[MACE-MPA-0 (machine-learned potential)] barium scandium gallium oxide (BaScGa2O6) in R-3: bulk modulus K = 96 GPa
[PBEsol+DMFT] C14H24N2NiO15P4 in C2/c, 4 GPa: maximum dynamically screened moment of a d shell in the paramagnetic state = 1.841 μ_B, largest equal-time local magnetic moment of any d shell = 1.887 μ_B
[optPBE-vdW] intermetallic NbWCo10 in P312, 3 GPa: magnetization M = 0.8 Bohr magnetons per atom
[DFT (PBEsol)] CoNi3GeSi3 in R3: bulk modulus K = 200 GPa
[PBEsol+DMFT] intermetallic NiAg3 in P63/mmc: maximum dynamically screened moment of a d shell in the paramagnetic state = 0.495 μ_B, largest equal-time local magnetic moment of any d shell = 0.998 μ_B, quasiparticle mass enhancement = 2.402
[r2SCAN meta-GGA] LiZnSeH in R-3m: theoretical Eg = 2.8 eV
[DFT (PBEsol)] intermetallic LaY2Co4Ga2 in C2/m, +1.5% [001] uniaxial strain: magnetization M = 0.1 Bohr magnetons per atom
[HSE06 hybrid DFT] Ga2SiO5 in Pnma, at 6 GPa: theoretical Eg = 5.7 eV
[rev-vdW-DF2] AuCuBi2O2S2 in P-4m2, in the AgCuBi2O2S2 lattice: lowest photon energy hν with α ≥ 10 μm⁻¹ = 1.311 eV, reflectance at 589 nm = 33.68 %, n at 589 nm = 3.476, Im(ñ) at 589 nm = 0.965, n at 193 nm = 1.805, Im(ñ) at 193 nm = 2.341
[r2SCAN meta-GGA] ZrNbSiGe in Pmmm, -0.5% biaxial strain in the (100) plane: unit-cell edge length a = 3.779 Å, unit-cell parameter b = 3.805 Å, c-axis length = 4.829 Å, density ρ = 6.812 g/cc, average distance from each atom to its closest neighbor = 2.681 Å, d_min(Si–first shell) = 2.681 Å
[PET-OMat-S (machine-learned potential)] intermetallic Ag2Ni5 in I4/mmm: elastic constant C44 = 71.96 GPa, Poisson's ratio (Voigt–Reuss–Hill average) = 0.360, isotropic aggregate VP = 4.743 km/s, polycrystalline shear wave velocity = 2.220 km/s, Debye temperature from elastic constants = 318.8 K
[AM05] zirconium manganese boride (Zr2Mn6B) in Fm-3m, up-up-down spin configuration (remark: doubtful): magnetization M = 0.5 Bohr magnetons per atom
[r2SCAN meta-GGA] barium calcium manganese oxide (BaCaMnO4) in Fmm2: atomic volume = 13 Å3/atom
[PET-OMat-S (machine-learned potential)] scandium palladium telluride (ScPd6Te) in P4/mmm: atomic volume = 17 Å3/atom
[DFT (PBEsol)] K5AgO2Se in P4/mmm, -2% [001] uniaxial strain: theoretical Eg = 1.7 eV
[r2SCAN meta-GGA] intermetallic HfTa2Mn3 in I4/mmm, ordered I4/mmm structure with 56% unlike-atom pairs: spin polarisation of the electronic states near the Fermi level = -28.57 %, maximum local spin moment = 0.315 μ_B